DFT results

Q: What does SevenNet-l3i5 (machine-learned potential) give for CaBi2SnO6 [P-6m2] (remark: without LO-TO splitting)?
A: The top zone-centre optical mode is 619 cm⁻¹.

Q: What does r2SCAN+D3(BJ) give for 2H-NbS2 [P63/mmc]?
A: The average volume per atom is 19 Å³ per atom.